{"formula": "C dangling bond (backed by three Si, a C adatom on the hollow site) with added H near the interface of SiO2 on the polar faces of 4H-SiC (model 3)", "case": "0.4 Å into the amorphous SiO2 from interface 1, the Si face (0001) of 4H-SiC against SiO2", "xc": "r2SCAN", "remark": "one site in one model; this method missed its lab check", "bond length C-H (q = 0) [Å]": 1.085, "harmonic C-H bond-stretching frequency, q = 0 [cm⁻¹]": 3165, "anharmonic C-H stretch wavenumber, charge state 0 [cm⁻¹]": 3050, "harmonic C-D stretching-mode wavenumber in the 0 charge state [cm⁻¹]": 2324, "anharmonic C-D stretch wavenumber at charge state 0 [cm⁻¹]": 2261}